DFT results

- CuAsSe in Pnma, temperature: 300: Boltzmann equation in PET-MAD, on a structure that the potential relaxed and DFT didn't share of the lattice thermal conductivity that is tunnelling between modes at 300 K by the Boltzmann equation in a learned potential 3 %, share of the heat-carrying phonons' scattering that is by four-phonon collisions at 300 K by the Boltzmann equation in a learned potential 13 %, free path beyond which half of the heat is carried at 300 K by the Boltzmann equation in a learned potential 48.0 nm
- CsZnAs in P4/nmm, temperature: 300: Boltzmann equation in PET-MAD, on a structure that the potential relaxed and DFT didn't share of the lattice thermal conductivity that is tunnelling between modes at 300 K by the Boltzmann equation in a learned potential 6 %, share of the heat-carrying phonons' scattering that is by four-phonon collisions at 300 K by the Boltzmann equation in a learned potential 17 %, free path beyond which half of the heat is carried at 300 K by the Boltzmann equation in a learned potential 13.9 nm